Simulation summary

LiH3SO (C2/m) by HSE06+D3 → directionally averaged hole effective mass (harmonic mean) 1.581 m0
beta-Li3TaO4 (C2/c), Co substituting for Li (site 3 of 3), 1 in 12 by BEEF-vdW → total magnetization of the cell 2.001 μ_B, maximum spin magnetic moment on a single atom 1.941 μ_B
Cu2NiAsS4 (I-42m), (100) surface, 7.8 Å film by HISS (remark: doubtful: it includes the strain energy of another functional's geometry) → E_surf 0.35 J m-2
Mg3La4Zn (P4/mmm), neutral La vacancy (14-fold site), 32-atom cell by DFT-LDA → near-Fermi-level density of states (DOS, window half-width ≈ 0.4 eV) 1.039 states/eV per atom
Ti3VMoC5 (Cm) by DFT-LDA → near-Fermi-level density of states (DOS, window half-width ≈ 0.4 eV) 0.370 states/eV per atom
rock-salt calcium selenide (Fm-3m) by GGA-PBEsol → bulk modulus B 52 GPa [experiment: bulk modulus = 52 GPa (298 K, isothermal)]
(101) Nb8Au surface (I4/mmm), 12.7 Å thin film by MS1 (remark: doubtful: it includes the strain energy of another functional's geometry) → E_surf 2.49 J m-2
Mn4AuC2As (P-6m2), neutral Mn-site vacancy (site 2 of 2), 32-atom simulation cell by r2SCAN meta-GGA → near-Fermi-level density of states (DOS, window half-width ≈ 0.4 eV) 0.477 states/eV per atom, spin polarization ratio near the Fermi energy -24.98 %, total magnetization of the cell 37.5 μ_B, maximum spin magnetic moment on a single atom 2.774 μ_B